Calculated properties

Formula; Symmetry; Functional; Remark; ΔE_mix vs. Pmm2 Zr₃NbTi₄Si₈ and Pmm2 Hf₃NbTi₄Si₈ [meV atom⁻¹]
HfZr2NbTi4Si8; Pmm2; LDA (VWN); doubtful: it includes the strain energy of another functional's geometry; 1.124